First-principles data

Task: estimate the hybrid DFT (HSE06) result for ordered PbGe<sub>0.25</sub>Sn<sub>0.75</sub> [P-43m, cubic].
Answer: bulk modulus 36 GPa